Calculated properties

Calculations on Cs2AgClF8 (space group Immm) with r²SCAN yield a formation energy of -1.74 eV atom⁻¹.

With r²SCAN, we obtain for MgAg2Zn2 (space group P4/mbm, tetragonal) a hyperbolic bandwidth of 0.00 eV and an average interband ε₂ between 800 and 2500 nm of 37.